DFT results

SevenNet-l3i5 (machine-learned potential) gives YSc2InAlN5 (Imm2) an average volume per atom of 12.0 Å3/atom.